Calculated properties

Formula	Case	Functional	Remark	Length of the new Ru-N bond in the product [Å]
amorphous Si3N4 with 4.3 NH2 and 4.3 NH per nm²	reaction Ru(dmbd)(CO)3 → Ru(dmbd)(CO)2* + CO (Ru(dmbd)(CO)3 = tricarbonyl(2,3-dimethylbutadiene)ruthenium), 1.16 nm² cell	r2SCAN+rVV10	its edge-sharing tetrahedra may be unusually reactive; one patch of a glass that a learned potential made; the slab has a lower form	2.24
NH2/NH3-terminated AlN(0001), with NH2 on 3/4 and NH3 on 1/4 of the topmost Al atoms	reaction Ru(dmbd)(CO)3 → Ru(dmbd)(CO)2* + CO (Ru(dmbd)(CO)3 = tricarbonyl(2,3-dimethylbutadiene)ruthenium), surface cell area 1.00 nm²	r2SCAN+rVV10	the polar slab has an unscreened field	2.46